Calculated properties

Crystal  System  Method  Remark  Thermochemical threshold at 0 K [eV]
gas-phase dissociative ionization e⁻ + SeCl(OiPr) → SeCl⁺ + OiPr + 2 e⁻  -  r2SCAN-D4//ωB97X-D3(BJ)  not checked against measurements  11.52
gas-phase ion-pair formation e⁻ + MoCp(NH2) → MoCp⁺ + NH2⁻ + e⁻  -  PBE0-D3(BJ)//ωB97X-D3(BJ)  not checked against measurements  9.42
the gas-phase dissociative electron attachment e⁻ + Rh(CO)(CNMe) → Rh(CNMe)⁻ + CO  CNMe: methyl isocyanide  CCSD(T)//ωB97X-D3(BJ)  not checked against measurements  0.77
gas-phase ion-pair formation e⁻ + AlMePh → AlPh⁺ + CH3⁻ + e⁻  -  CCSD(T)//ωB97X-D3(BJ)  not checked against measurements  9.48
the gas-phase dissociative ionization e⁻ + Ta(O)Me3 → TaMe3 + O⁺ + 2 e⁻  -  PBE0-D3(BJ)//ωB97X-D3(BJ)  not checked against measurements; a ground state's spin is unsure  22.35
gas-phase dissociative electron attachment e⁻ + NbMe2 → NbMe + CH3⁻  -  B2GP-PLYP-D3(BJ)//ωB97X-D3(BJ)  not checked against measurements  2.86
electron-attachment-induced cleavage of vapor-phase InHI₂ into neutral InHI and the atomic iodine anion  -  B2GP-PLYP-D3(BJ)//ωB97X-D3(BJ)  not checked against measurements  -0.09
gas-phase dissociative electron attachment e⁻ + AlMe(SiMe3) → Al(SiMe3) + CH3⁻  -  PBE0-D3(BJ)//ωB97X-D3(BJ)  not checked against measurements  2.39
CF₃⁻ + O₂ channel of dissociative attachment to CF₃OO in the gas phase  parent molecule: trifluoromethylperoxyl radical  CCSD(T)//ωB97X-D3(BJ)  not checked against measurements  -0.09
gas-phase dissociative ionization e⁻ + InMe2(OSiH3) → InMe(OSiH3) + CH3⁺ + 2 e⁻  -  r2SCAN-D4//ωB97X-D3(BJ)  not checked against measurements  12.50
gas-phase dissociative ionization e⁻ + Si(OMe)2(OEt) → Si(OMe)(OEt) + OCH3⁺ (rearranged) + 2 e⁻  -  r2SCAN-D4//ωB97X-D3(BJ)  not checked against measurements  10.33
electron-induced heterolytic cleavage GeFI → GeF⁺ + I⁻ in the gas phase  -  r2SCAN-D4//ωB97X-D3(BJ)  not checked against measurements  7.60
gas-phase ion-pair formation e⁻ + InCl3(NCMe) → InCl3⁻ + MeCN⁺ + e⁻  NCMe: acetonitrile  B2GP-PLYP-D3(BJ)//ωB97X-D3(BJ)  not checked against measurements  10.62
the gas-phase dissociative electron attachment e⁻ + ReO2Cl2 → ReO2Cl + Cl⁻  -  r2SCAN-D4//ωB97X-D3(BJ)  not checked against measurements  -0.09
gas-phase dissociative electron attachment e⁻ + Cu(nacnac)(NH3) → Cu(NH3) + nacnac⁻  nacnac: N,N'-dimethyl-2,4-pentanediiminato  B2GP-PLYP-D3(BJ)//ωB97X-D3(BJ)  not checked against measurements  2.20
the gas-phase dissociative electron attachment e⁻ + SiH(OH)3 → SiH(OH)2⁻ + OH  -  r2SCAN-D4//ωB97X-D3(BJ)  not checked against measurements  4.62
gas-phase dissociative electron attachment e⁻ + SiMe2(SH) → SiMe(SH)⁻ + CH3  -  r2SCAN-D4//ωB97X-D3(BJ)  not checked against measurements  1.57
the gas-phase dissociative ionization e⁻ + PH2(OH) → PH(OH)⁺ + H + 2 e⁻  -  PBE0-D3(BJ)//ωB97X-D3(BJ)  not checked against measurements  11.57
OH⁻ + AlH₂ fragmentation channel in DEA to gaseous AlH₂(OH)  -  r2SCAN-D4//ωB97X-D3(BJ)  not checked against measurements  3.73
gas-phase ion-pair formation e⁻ + Ir(C4H6) → Ir⁻ + 1,3-C4H6⁺ + e⁻  ligand: butadiene  ωB97M-V//ωB97X-D3(BJ)  not checked against measurements  9.36
gas-phase dissociative electron attachment e⁻ + BEt2Cl → BEt2⁻ + Cl  -  r2SCAN-D4//ωB97X-D3(BJ)  not checked against measurements  5.17
gas-phase dissociative ionization e⁻ + AlMe2(NEtMe) → AlMe2 + NEtMe⁺ (rearranged) + 2 e⁻  -  ωB97M-V//ωB97X-D3(BJ)  not checked against measurements  9.30
ionizing collision of an electron with a free GeH₂FCl molecule producing GeH₂F + Cl⁺ + 2e  -  PBE0-D3(BJ)//ωB97X-D3(BJ)  not checked against measurements  17.12
GeF₂⁺ + NH₂ + 2e⁻ channel in electron ionization of gas-phase GeF₂(NH₂)  -  CCSD(T)//ωB97X-D3(BJ)  not checked against measurements  12.94